{"formula": "O/Rh(111) (ε = -0.5%)", "xc": "HSE06 (VASP)", "E_ad of O at 1/4 ML coverage [eV]": -1.65, "differential E_ad of O (θ from 1/4 to 1/2 ML) [eV]": -1.39, "differential adsorption energy of oxygen on going from 1/2 to 1 monolayer [eV]": -0.647, "ΔΦ at 1/4 ML [eV]": 1.08}
{"formula": "B at void site 1 (no neighbors) in the film of an a-Ti0.50Si0.50/Si contact (sample 10)", "xc": "PET-MAD (a learned potential, unrelaxed)", "E_seg (bulk → site) [eV]": 1.60}
{"formula": "pathway for AlF insertion into the H3Ge-NHSiH3 bond", "xc": "HSE06 (Psi4)", "complex binding energy [kJ/mol]": 19.99, "insertion barrier relative to separated reactants [kJ/mol]": 36.08, "ΔE_r [kJ/mol]": -179.58}
{"formula": "O hopping along Si³⁺-S(for O)-Ge(for Si⁴⁺) at a Si(001)/SiO2 interface, model A (across 2: Si-O-Si 124°) at -3.0% strain", "xc": "HSE06", "formation energy E_f relative to the atom in bulk crystalline Si [eV]": 1.87, "activation barrier E_a for the diffusion jump [eV]": 1.40}